Computed values

- Cl-passivated Si(100)-2×1 with each dimer atom bonded to one Cl, reaction Cl* + Hf(MeCp)2Me(OMe) → Me* + Hf(MeCp)2Cl(OMe) (Hf(MeCp)2Me(OMe) = methoxo(methyl)bis(methylcyclopentadienyl)hafnium), supercell area of 1.18 nm²: r2SCAN+rVV10 length of the new C-Si bond in the product 1.87 Å